Calculated properties

optB88-vdW//rev-vdW-DF2 run on Ti(NH3)Cl2* → Ti(NH3)Cl* + Cl* on N/Ti-terminated TiN(100) (remark: this method puts whole depositions too far uphill) finished: reaction energy (each species adsorbed separately) = 1.15 eV
HSE06-D3(BJ)//r²SCAN+rVV10 run on non-crystalline SiO2 with 4.1 surface OH groups per square nanometer, reaction O-[C4H12NSi]* + MoF6 → O-MoF5* + [C4H12NSi]F at a full inhibitor layer of bis(dimethylamino)dimethylsilane (bound by SiMe2(NMe2)2 + H* → SiC4H12N* + C2H7N; 2.1 per nm²), less one molecule per cell,, 1.45 nm² cell (remark: not checked against measurements; one patch of a glass that a learned potential made; the reference layer relaxed to a lower form; the slab has a lower form) finished: reaction energy (from the separated reactants to the adsorbed products) = 0.12 eV, reaction energy (from the separated reactants to the separated products) = 0.12 eV
optB88-vdW//rev-vdW-DF2 run on scission of surface-bound CCHCHCHC(C)CC into surface-bound CCHCHCHCC and C2 on Mo(321) (remark: not checked against measurements) finished: reaction energy (each species adsorbed separately) = -0.79 eV
rev-vdW-DF2 run on *RuOF → *RuF + *O on Ru(0001) predosed with nitrogen to 5.9 atoms nm⁻², 1.02 nm² cell (remark: this method puts whole depositions too far uphill) finished: reaction energy (each species adsorbed separately) = -0.51 eV
rev-vdW-DF2//r²SCAN+rVV10 run on bare W(110), reaction [C5H14NSi]* + Si2Cl6 → Cl* + [C5H14NSi]Si(SiCl3)Cl2* at a full inhibitor layer of (dimethylamino)trimethylsilane (bound by SiMe3(NMe2) → SiC5H14N* + ½ H2; 2.0 per nm²), 1.48 nm² cell (remark: not checked against measurements) finished: reaction energy (from the separated reactants to the adsorbed products) = -0.12 eV
RPBE//rev-vdW-DF2 run on NH3* → NH2* + H* on Rh(111) precovered with 6.0 NH/nm², 1.01 nm² cell (remark: not checked against measurements) finished: reaction energy (each species adsorbed separately) = 0.38 eV
rev-vdW-DF2 run on AlH(CH2CHCH2)* → Al(CH2CHCH2)* + H* on Al/Ir-terminated IrAl(110) (remark: this method puts whole depositions too far uphill) finished: reaction energy (each species adsorbed separately) = -0.16 eV
RPBE//rev-vdW-DF2 run on Si3H8* + Cl* → SiH3SiH2SiH2* + HCl* on Si-terminated C54-TiSi2(111) (remark: not checked against measurements) finished: reaction energy (each species adsorbed separately) = 0.50 eV
optB88-vdW//rev-vdW-DF2 run on surface decomposition of CH3I* to CH3* + I* on the Si termination of tetragonal-phase MoSi2(112) (remark: not checked against measurements) finished: reaction energy (each species adsorbed separately) = -2.12 eV
ωB97M-V//r²SCAN+rVV10 run on hydroxyl-covered β-Ga2O3(010) surface bearing 5.8 terminal and 5.8 bridging OH groups nm⁻², reaction O-H* + Zr(NMe2)4 → O-Zr(NMe2)3* + HNMe2 (first ligand exchange), 1.37 nm² cell (remark: not checked against measurements; other bonds change too) finished: reaction energy (from the separated reactants to the separated products) = -1.82 eV, reaction energy (from the separated reactants to the adsorbed products, before desorption) = -2.82 eV, desorption energy of the gaseous product = 1.00 eV
r²SCAN+rVV10 run on amorphous-phase Zn2SiO4, reaction Si-O + H2O → Si-OH + H-O of one molecule with one Si-O bond, at one 1.6 Å bond picked for a low transition state, with the attacked Si bonded to 4 O, and the leaving O to 1 Si and 1 Zn at an angle of 109° to the bond (remark: this method missed its lab check on reaction energies; a learned potential made the glass; other bonds change too; the search is unsure in glasses with a metal) finished: reaction energy (from the free gas and the empty glass, negative if favourable) = -0.81 eV
RPBE//rev-vdW-DF2 run on CH3CHCH2* → CH3CCH2* + H* on the Mo/N-terminated β-Mo2N(001) surface (remark: not checked against measurements) finished: reaction energy (each species adsorbed separately) = -0.05 eV
RPBE//rev-vdW-DF2 run on the reaction Al(CH3CH(CH3)O)I2* → Al(CH3CH(CH3)O)I* + I* on Al-terminated Al3Ti(110) (remark: this method puts whole depositions too far uphill) finished: reaction energy (each species adsorbed separately) = -0.01 eV
optB88-vdW//rev-vdW-DF2 run on Rh(C2H5)(PF3)2* → Rh(C2H4)(PF3)2* + H* on Al/Rh-terminated RhAl(110) (remark: this method puts whole depositions too far uphill) finished: reaction energy (each species adsorbed separately) = -0.28 eV
optB88-vdW//rev-vdW-DF2 run on HI* dissociation to H* and I* on the Si-terminated (112) surface of tetragonal WSi2 (remark: not checked against measurements) finished: reaction energy (each species adsorbed separately) = -1.89 eV
r²SCAN+rVV10//rev-vdW-DF2 run on CH3CH2CH2CH3* → CH3CH2CH2CH2* + H* on the Al-terminated RuAl(100) surface (remark: not checked against measurements) finished: reaction energy (each species adsorbed separately) = 0.33 eV
PBE0-D3(BJ) on r²SCAN+rVV10 geometries run on CH2-bridged OSG (SiCOH) with CH2 at 25% of the bridging sites (modeled as Si32C16O48H32), reaction Si-O + HF → Si-F + H-O of one molecule with one Si-O bond, at one 1.62 Å bond picked for a low transition state, with the attacked Si bonded to 3 O and 1 C, and the leaving O to 2 Si at an angle of 127° to the bond (remark: the same calculation in r2SCAN+rVV10 missed its lab check on reaction energies; the glass is a bond-switching model; the attacked bond doesn't fully break) finished: reaction energy (from the free gas and the empty glass, negative if favourable) = 0.22 eV
rev-vdW-DF2//r²SCAN+rVV10 run on Si(111), with one H on each top Si atom, etch step (*Si)SiCl3 → *SiCl + SiCl2(g) (SiCl2 leaving; once the site has reacted with 2 HCl), 1.15 nm² cell (remark: not checked against measurements) finished: reaction energy (to the adsorbed products, before desorption) = 1.16 eV
rev-vdW-DF2 run on scission of surface-bound CH3N(C)CH2 into surface-bound CH3NC and CH2 on Ir(111) (remark: not checked against measurements) finished: reaction energy (each species adsorbed separately) = 0.14 eV
r²SCAN+rVV10 run on (0001) LaF3, ligand transfer F* + Al(CH3)3 → CH3* + AlF(CH3)2, which hands CH3 to a top La atom (originally bonded to 9 F), 1.33 nm² cell (remark: not checked against measurements; the ligand ends on another atom) finished: reaction energy (from the separated reactants to the separated products) = 0.87 eV, desorption energy of the gaseous product = 1.22 eV
rev-vdW-DF2 run on the reaction SiI2* → SiI* + I* on Cu(111) (remark: not checked against measurements) finished: reaction energy (each species adsorbed separately) = -0.47 eV
RPBE//rev-vdW-DF2 run on AlFI* → AlF* + I* on Al/Ni-terminated NiAl(110) (remark: this method puts whole depositions too far uphill) finished: reaction energy (each species adsorbed separately) = 0.07 eV